Computed values

Formula	Theory	Remark	log₁₀ K_bind (25 °C)
aqueous equilibrium [Ag(NH3)2]⁺ + NH3 ⇌ [Ag(NH3)3]⁺	LC-ωPBE-D3(BJ)/SMD//B3LYP-D4 with no outer waters	the same calculation in ωB97M-V/SMD missed its lab check; the method's mean absolute error on like measurements is 8.8 log units	-1.4